{"formula": "splitting of the silicon model compound SiH2(SiH3)-SiH3 at the Si-Si bond by the HF2⁻ anion in water", "case": "associative attack at 1 molar etchant, with 3 more water molecules included explicitly", "xc": "r2SCAN-D4/SMD//B3LYP-D4", "remark": "this method missed its lab check; the change with temperature is unreliable; rough, as its top isn't a saddle", "log10(k_Eyring/s⁻¹) per bond at 80 °C with 1 mol/L etchant": -4.5}
{"formula": "polar orthorhombic (Pca21) ZrO2 with Ce on 6.25% of the cation sites", "case": "(111) film at +2% biaxial strain, one quasi-random Zr30Ce2O64 cell, single domain, axis 1 the long one and 3 along the polarization as counted from fluorite", "xc": "r²SCAN", "remark": "not checked against measurements", "piezoelectric coefficient e33 [C m⁻²]": -1.61, "piezoelectric coefficient e31 [C m⁻²]": -3.01, "piezoelectric coefficient e32 [C m⁻²]": -2.25, "piezoelectric coefficient e15 [C m⁻²]": -0.44, "piezoelectric coefficient e24 [C m⁻²]": 0.76}